{"compound": "purple plague (AuAl2)", "space_group": "Fm-3m", "system": "Cu substituting for Al, 1 in 32", "method": "HISS", "remark": "doubtful", "average DOS within approximately ±0.4 eV of the Fermi level [states/eV per atom]": 0.297}
{"compound": "β-molybdenum digermanide", "space_group": "I4/mmm, no. 139", "system": "niobium substitutional on germanium (NbGe), on 1 of 18 sublattice sites", "method": "DFT-r2SCAN", "average DOS within approximately ±0.4 eV of the Fermi level [states/eV per atom]": 0.275}
{"compound": "Mn5Fe7Co2Ge2", "space_group": "Pm", "method": "DFT-PBEsol", "average DOS within approximately ±0.4 eV of the Fermi level [states/eV per atom]": 0.983, "spin polarisation near the Fermi level [%]": 21.31, "largest local spin magnetic moment μ_spin [μB]": 2.519, "mixing energy relative to Fe₆CoGe and Mn₆CoGe in the R-3m structure [meV/atom]": 26.18}
{"compound": "CrRh₃", "space_group": "Pm-3m, no. 221", "system": "titanium substitutional on chromium (TiCr), on 1 of 8 sublattice sites", "method": "DFT-PBEsol", "average DOS within approximately ±0.4 eV of the Fermi level [states/eV per atom]": 0.978, "spin polarisation near the Fermi level [%]": 30.60, "total spin moment ms of the cell [μB]": 7.785, "largest local spin magnetic moment μ_spin [μB]": 1.782}
{"compound": "La2Pd2In", "space_group": "P4/mbm", "system": "neutral La vacancy, 30-atom cell", "method": "DFT-PBEsol", "average DOS within approximately ±0.4 eV of the Fermi level [states/eV per atom]": 0.657}
{"compound": "V₃P", "space_group": "Pm-3n, no. 223", "system": "neutral phosphorus-site vacancy (v_P), 32 atoms/cell", "method": "r²SCAN-L", "remark": "doubtful: the average over energy may be far from the value at the Fermi level itself, and can even change the other way", "average DOS within approximately ±0.4 eV of the Fermi level [states/eV per atom]": 0.980}
{"compound": "IrRhCo₂", "space_group": "I-4m2, no. 119", "system": "nickel substitutional on rhodium (NiRh), on 1 of 9 sublattice sites", "method": "DFT-PBEsol", "average DOS within approximately ±0.4 eV of the Fermi level [states/eV per atom]": 1.417, "spin polarisation near the Fermi level [%]": -9.52, "total spin moment ms of the cell [μB]": 19.51, "largest local spin magnetic moment μ_spin [μB]": 1.217}
{"compound": "Ba2Rh3IrSn4", "space_group": "P-4m2", "method": "DFT (LDA)", "average DOS within approximately ±0.4 eV of the Fermi level [states/eV per atom]": 0.639}
{"compound": "NbMo3C2N2", "space_group": "P-6m2", "system": "neutral Mo vacancy (next to 3 C and 3 N), 32-atom cell", "method": "DFT-r2SCAN", "average DOS within approximately ±0.4 eV of the Fermi level [states/eV per atom]": 0.347}
{"compound": "Ca₂AlO₄", "space_group": "I4/mmm, no. 139", "system": "neutral calcium self-interstitial (Caᵢ), 35 atoms/cell", "method": "HSE12s", "average DOS within approximately ±0.4 eV of the Fermi level [states/eV per atom]": 0.477}
{"compound": "Ta₃V₃Nb", "space_group": "R-3, no. 148", "method": "DFT (LDA)", "average DOS within approximately ±0.4 eV of the Fermi level [states/eV per atom]": 1.563}
{"compound": "Mg₃In₂Sn₃", "space_group": "P-1, no. 2", "system": "cadmium substitutional on tin (CdSn) (next to 4 In, 6 Mg and 2 Sn), on 1 of 12 sublattice sites", "method": "DFT-HSE06", "remark": "doubtful: the cells may differ in a second way, such as a distortion that only some of them made, so their differences needn't come from the stated change", "average DOS within approximately ±0.4 eV of the Fermi level [states/eV per atom]": 0.334}
{"compound": "Hf₃Ta₃NbC₇", "space_group": "I4mm, no. 107", "system": "phosphorus substitutional on carbon (PC) (site 1 of 7), doped with 7.14% phosphorus", "method": "DFT-PBEsol", "average DOS within approximately ±0.4 eV of the Fermi level [states/eV per atom]": 0.281}
{"compound": "Zr₄MoIr₃", "space_group": "I4/mmm, no. 139", "system": "neutral iridium antisite on the zirconium site (IrZr), 32 atoms/cell", "method": "DFT-r2SCAN", "average DOS within approximately ±0.4 eV of the Fermi level [states/eV per atom]": 0.542}
{"compound": "TiTaW₂Co₁₂", "space_group": "Amm2, no. 38", "system": "hafnium substitutional on tungsten (HfW) (site 1 of 2), on 1 of 4 sublattice sites", "method": "DFT-HSE06", "average DOS within approximately ±0.4 eV of the Fermi level [states/eV per atom]": 0.371}
{"compound": "RhCo₄", "space_group": "P-6m2, no. 187", "system": "ruthenium substitutional on rhodium (RuRh), doped with 16.7% ruthenium", "method": "DFT-r2SCAN", "average DOS within approximately ±0.4 eV of the Fermi level [states/eV per atom]": 0.881, "spin polarisation near the Fermi level [%]": -52.03, "total spin moment ms of the cell [μB]": 47.51, "largest local spin magnetic moment μ_spin [μB]": 2.078}
{"compound": "Cu2Ge", "space_group": "P4/nmm", "system": "neutral Cu-on-Ge antisite, 24-atom cell", "method": "r²SCAN+D3(BJ)-ATM", "average DOS within approximately ±0.4 eV of the Fermi level [states/eV per atom]": 0.333}
{"compound": "CaF2-type platinum dialuminide", "system": "silicon substitutional on platinum (SiPt), on 1 of 8 sublattice sites", "method": "LAK", "average DOS within approximately ±0.4 eV of the Fermi level [states/eV per atom]": 0.314}
{"compound": "L1₁-ordered PtCu", "method": "SOGGA", "average DOS within approximately ±0.4 eV of the Fermi level [states/eV per atom]": 0.538}
{"compound": "ScHfN2", "space_group": "P63/mmc", "system": "O substituting for N, 1 in 16", "method": "HISS", "average DOS within approximately ±0.4 eV of the Fermi level [states/eV per atom]": 0.234}
{"compound": "Sc4Ru3Si", "space_group": "P4/mmm", "system": "neutral O interstitial, 32-atom cell", "method": "DFT-r2SCAN", "average DOS within approximately ±0.4 eV of the Fermi level [states/eV per atom]": 0.458}
{"compound": "Ti5Al2CN2", "space_group": "R-3m", "system": "neutral C vacancy, 40-atom cell", "method": "DFT-HSE06", "average DOS within approximately ±0.4 eV of the Fermi level [states/eV per atom]": 0.379}
{"compound": "Ti₆TaAlC₄", "space_group": "P-6m2, no. 187", "system": "neutral oxygen interstitial (Oᵢ), 48 atoms/cell", "method": "DFT-PBEsol", "average DOS within approximately ±0.4 eV of the Fermi level [states/eV per atom]": 0.430}
{"compound": "SrPd₄Ag", "space_group": "F-43m, no. 216", "method": "OFR2", "average DOS within approximately ±0.4 eV of the Fermi level [states/eV per atom]": 0.624}